Calculated properties

Q: What does LAK on r2SCAN geometries give for an O atom (bonded to 3 In and 1 Zn at 1.98 to 2.32 Å) in amorphous InGaZnO$_{4}$ with a low mass density of 5.53 g cm⁻³ (melt-quench model no. 4, without defects) (remark: such values missed their lab check; a learned potential made the glass)?
A: The quadrupole coupling C_Q of ¹⁷O is -2.34 MHz.